First-principles data

Formula; Space group; Theory; Remark; Hole mass (harmonic mean over directions) [m_e]
hexagonal In2SeS; No. 187; PBE+D3(BJ); doubtful: the differences between the cells may be largely numerical noise or rounding; 0.177